DFT results

Crystal & Symmetry & Theory & Remark & Result \\
\hline
LiMnVO4 & Cmcm & r²SCAN+rVV10 & - & site magnetic moment (max.) 4.04 Bohr magnetons; magnetisation μ0M 0.00 T; FM stabilisation energy against the most favourable competing order -19 meV per magnetic atom \\
naquite (FeSi) & - & r²SCAN & the magnetic order is undecided & site magnetic moment (max.) 1.20 Bohr magnetons; magnitude of the spin polarization at the Fermi level 82 % \\